Computed values

r²SCAN+rVV10 predicts that Sc2Ba3O6(101) (I4/mmm) (4.0 Å film) has an electron affinity of 1.25 eV.